Calculated properties

r2SCAN+D3(BJ)-ATM run on Na2CdTiO4 (I-4, #82) finished: CBM effective mass = 0.65 m₀